First-principles data

At the r2SCAN meta-GGA level, HfScSi2 (Amm2, No. 38) shows a formation energy per atom of -0.85 eV/atom.
At the r2SCAN meta-GGA level, CaAl (Pnma) shows a formation energy per atom of -0.25 eV/atom.
At the r2SCAN meta-GGA level, Ba7ZnIr8F48 (P1) shows a formation energy per atom of -2.62 eV/atom.
According to HSE06 hybrid DFT, Bi2C3O9 (R-3c, No. 167) has a formation energy per atom of -1.28 eV/atom.
At the r2SCAN meta-GGA level, Ga5ZnNi6 (P-3m1, No. 164) shows a formation energy per atom of -0.35 eV/atom.
At the r2SCAN+rVV10 level, Sc12CsSi2Te12 (P2/m, No. 10) shows a formation energy per atom of -1.31 eV/atom.
At the DFT (PBEsol) level, Ga3Sc2La3O12 garnet shows a formation energy per atom of -3.02 eV/atom.
According to r2SCAN meta-GGA, TaTiC2 (P6_3/mmc, No. 194) has a formation energy per atom of -0.80 eV/atom.
According to r2SCAN meta-GGA, Sn2AuPtLa (P2_1/m, No. 11) has a formation energy per atom of -0.87 eV/atom.
At the r2SCAN meta-GGA level, NiWB (Pnma, No. 62) shows a formation energy per atom of -0.37 eV/atom.
At the r2SCAN+rVV10 level, Sn4TeSe7 (R3m, No. 160) shows a formation energy per atom of -0.39 eV/atom.
At the r2SCAN meta-GGA level, TaGa2Al (P4/mmm) shows a formation energy per atom of -0.05 eV/atom.
At the HSE06 hybrid DFT level, SrCo2F6 (P-31m) shows a formation energy per atom of -3.03 eV/atom.
According to r2SCAN+rVV10, ZnTi2Zr3Sb3 (P6_3/mcm, No. 193) has a formation energy per atom of -0.74 eV/atom.
At the r2SCAN meta-GGA level, CsTe4 (I4/mmm, No. 139) shows a formation energy per atom of -0.27 eV/atom.
At the r2SCAN+rVV10 level, Mg2Ca7Sb2Te6 (R-3m, No. 166) shows a formation energy per atom of -1.42 eV/atom.